Calculated properties

When Y11Pt4Ga9 [Cmmm, no. 65] is calculated with r2SCAN, the principal component of the electric field gradient at the platinum site is 36.5 ×10²¹ V/m² and the electric field gradient asymmetry η at the platinum nucleus is 0.57.